rock-salt hafnium mononitride, +3.6% biaxial strain in the (111) plane, other dimensions held by DFT (PBE) → electronic density of states near the Fermi level (within about 0.2 eV) 0.324 states/eV per atom, ⟨v_F⟩ 10.22 10⁵ m/s, average in-plane normal stress (+ tensile, − compressive) 18.86 GPa
Ga2S2Te (space group I4/mmm), on the lattice of In2S2Te by PBE+D3(BJ) → electronic density of states near the Fermi level (within about 0.2 eV) 0.877 states/eV per atom
Ti2AgCu3 (space group P3m1) by WC → electronic density of states near the Fermi level (within about 0.2 eV) 0.853 states/eV per atom
NbMo3 (space group R-3m) by AM05 → electronic density of states near the Fermi level (within about 0.2 eV) 0.484 states/eV per atom, ⟨v_F⟩ 7.486 10⁵ m/s